Task: estimate the SevenNet-l3i5 (machine-learned potential) result for C₃Lu₂Re₂ (C2/m, no. 12).
Answer: G_VRH 70.22 GPa, aggregate Young's modulus Y (VRH) 184.2 GPa, VRH Poisson's ratio 0.311, longitudinal wave speed cL in a polycrystal 4.392 km/s, speed of sound (shear waves, polycrystal) 2.300 km/s and θD from the mean sound velocity 321.2 K